r2SCAN gives SnGe3C10 (R3m, No. 160) a density of states within about 0.4 eV of the Fermi level of 0.086 states/eV per atom.
PBEsol predicts that Ga3Al5N7P (P3m1, No. 156) (strained +2.25% in shear between [1-100] and [0001]) has a density of states within about 0.4 eV of the Fermi level of 0.067 states/eV per atom, an energy relative to the unstrained cell of 1.425 meV/atom and a shear stress of 1.629 GPa.
WC gives Hf3Zr5C4S2O2 (Pm, No. 6) a density of states within about 0.4 eV of the Fermi level of 0.284 states/eV per atom.
rVV10 predicts that GaBi4Se7 (P-3m1, No. 164) has a density of states within about 0.4 eV of the Fermi level of 0.243 states/eV per atom.
r2SCAN predicts that Co5Cu2Ti7 (P4/mmm, No. 123) (using the Co5Cu2Al7 cell parameters) has a density of states within about 0.4 eV of the Fermi level of 1.064 states/eV per atom.
PBEsol predicts that CoAu3In3Sn (Pmm2) (no spin) has a density of states within about 0.4 eV of the Fermi level of 0.581 states/eV per atom and an energy relative to the ferromagnetic start of 10.31 meV per Co atom.
v2-sregTM gives Mn4Al4Si3Ge (I4mm, No. 107) (without spin polarization) a density of states within about 0.4 eV of the Fermi level of 0.900 states/eV per atom.
WC gives CaTi2O4 (Cmcm, No. 63) (strained +4.5% in shear between [100] and [001]) a density of states within about 0.4 eV of the Fermi level of 0.438 states/eV per atom.
PBEsol predicts that RuMn (P4/mmm) has a density of states within about 0.4 eV of the Fermi level of 1.143 states/eV per atom, a shear modulus (Hill average) of 163.5 GPa, a Young's modulus (Hill average) of 406.3 GPa, a largest spin moment on one atom of 1.634 μB, a Poisson's ratio (Hill average) of 0.243 and a longitudinal speed of sound in a polycrystal of 6.738 km/s.
PBEsol gives Ru6Cu2IrCo6 (Cm, No. 8) (uniaxial [001] strain of -1.6%) (remark: not the ground state) a density of states within about 0.4 eV of the Fermi level of 1.335 states/eV per atom, a spin polarisation near the Fermi level of -11.77 %, a largest spin moment on one atom of 1.290 μB, an energy relative to the unstrained cell of 4.195 meV/atom and a uniaxial stress, positive in tension of -7.214 GPa.
r2SCAN gives HfZrMo6N8 (Fmmm, No. 69) a density of states within about 0.4 eV of the Fermi level of 0.521 states/eV per atom.
PBEsol predicts that Nb2MoWSe10 (P-4m2) has a density of states within about 0.4 eV of the Fermi level of 0.506 states/eV per atom.
rev-vdW-DF2 predicts that Ru2In3Pb (Pmna) has a density of states within about 0.4 eV of the Fermi level of 0.590 states/eV per atom.
HSE06 gives LaPdZn (Pnma) (+2% uniaxial strain along [001], other dimensions held) a density of states within about 0.4 eV of the Fermi level of 0.506 states/eV per atom, an energy relative to the unstrained cell of 2.932 meV/atom and a uniaxial stress, positive in tension of 2.019 GPa.
rVV10 predicts that TaWV2Se8 (Imm2, No. 44) (without spin polarization) has a density of states within about 0.4 eV of the Fermi level of 0.681 states/eV per atom and an energy relative to the ferromagnetic start of 79.07 meV per V atom.
MS1 predicts that In5Ga2As2Sb5 (R3m, No. 160) (P = 3 GPa) has a density of states within about 0.4 eV of the Fermi level of 0.050 states/eV per atom.
r2SCAN gives Pd7Ni (Fm-3m) (no spin) a density of states within about 0.4 eV of the Fermi level of 1.866 states/eV per atom and an energy relative to the ferromagnetic start of 183.3 meV per Ni atom.
PBEsol gives cubic scandium dodecaboride (P = 4.5 GPa) a density of states within about 0.4 eV of the Fermi level of 0.079 states/eV per atom.
HSE06 gives Au6Sn5 (C2/c, No. 15) a density of states within about 0.4 eV of the Fermi level of 0.319 states/eV per atom.
AM05 predicts that LaAu7O12 (Im-3, No. 204) (using the LaCu7O12 cell parameters) has a density of states within about 0.4 eV of the Fermi level of 0.236 states/eV per atom.
LDA gives Ti6Cr7 (R-3m, No. 166) a density of states within about 0.4 eV of the Fermi level of 1.062 states/eV per atom.
SOGGA gives FeCo2B (Pnma, No. 62) a density of states within about 0.4 eV of the Fermi level of 0.935 states/eV per atom, a spin polarisation near the Fermi level of -50.80 % and a largest spin moment on one atom of 2.292 μB.
optB88-vdW predicts that Cr4CP3 (C2, No. 5) (P = 12 GPa) has a density of states within about 0.4 eV of the Fermi level of 0.617 states/eV per atom.
LDA predicts that magnesium nitride chloride (Mg2NCl) (P-6m2, No. 187) has a density of states within about 0.4 eV of the Fermi level of 0.659 states/eV per atom.